crystal; symmetry; functional; volume [Å³ per atom]
tetragonal MgKAs; P4/nmm, tetragonal; r²SCANh; 26.7